Computed values

## ZnCaO2 (P4/mmm)
r2SCAN meta-GGA results
remark: doubtful: it includes the strain energy of another functional's geometry
E_mix (ref. CaO and ZnO, both Fm-3m): 115.1 meV per atom

## Zn3CaO4 (Pm-3m)
rigid-ion Morse (force field) results
remark: doubtful: the cell and its end members may not have kept one structure
E_mix (ref. CaO and ZnO, both Fm-3m): 189.8 meV per atom